Computed values

[PBEsol] FeIr₂Ga₄ [C2/m]: length of lattice vector a = 7.292 angstrom, b lattice parameter = 4.199 angstrom, lattice parameter c = 7.105 angstrom, calculated density = 11.69 g cm⁻³, mean NN distance = 2.513 angstrom, mean Fe–neighbor distance (14 nearest neighbors) = 2.734 angstrom
[r²SCAN+D3(BJ)] HfSeTe [P3̄m1], atomically thin sheet, 1 layer: cleavage energy = 0.33 J m⁻²
[PET-MAD-S 1.6 (machine-learned potential)] TaSn4Se10 [P-3m1], Cl substituting for Se (site 2 of 5), 1 in 30 (remark: doubtful: it includes the strain energy of another functional's geometry): substitution energy E_sub = -0.82 eV
[r²SCAN+D3(BJ)] YWN₃ [Pmc2₁], neutral interstitial N (Nᵢ), 30-atom cell, from the pure elements (remark: doubtful: it includes the strain energy of another functional's geometry): E_f = 2.77 eV
[r2SCAN] Ti₃W₂Zn [P4/mmm], (110) facet, 6.7 Å film: calculated Eg = 0.00 eV
[r2SCAN] Ga3Al5As8 [Cm]: calculated widest DOS gap near the Fermi level EF = 1.505 eV, calculated energy of the lowest unoccupied state relative to the highest occupied state = 1.505 eV
[PBEsol] Sc₄InN₃ [P6₃/mmc], Ta replacing Sc (TaSc) (3-fold site), 1 in 24 (remark: doubtful): substitution energy E_sub = 1.16 eV
[HISS] In₃GaP₃Sb [Amm2], (010) facet, 12.5 Å film: calculated Eg = 1.01 eV